DFT results

crystal & space group & functional & result & experiment \\
\hline
AlNi$_2$Tb & P6$_3$/mmc & DFT (r2SCAN) & formation energy from the elements -0.57 eV/atom & - \\
MoPd7 & C2/m & DFT (r2SCAN) & elastic shear modulus 75 GPa; modulus of elasticity in tension 201 GPa & - \\
Pd$_5$Ba$_2$As$_3$ & Ibam & DFT (r2SCAN) & volume 21.2 A^3/atom & - \\
Magnéli phase Ti$_8$O$_{15}$ & - & DFT (r2SCAN) & formation energy from the elements -3.29 eV/atom & formation enthalpy = -7105 kJ/mol, or -3.2017 eV/atom (298 K) \\